Simulation summary

AlN, aluminum on the nitrogen site (Al_N), charge -1, spin 1/2, about Cs symmetry, nucleus: N with 4 Al at 1.85 to 1.93 Å, 3.33 Å from the atom with the most spin, mean of 2 alike
functional: HSE06
¹⁴N HFC principal value Aii (lowest in magnitude): 2.56 MHz
intermediate-magnitude principal value of the ¹⁴N hyperfine tensor: 2.72 MHz
¹⁴N HFC tensor principal value of greatest magnitude: 5.20 MHz
core-polarization contribution to the ¹⁴N isotropic hyperfine coupling constant: -0.61 MHz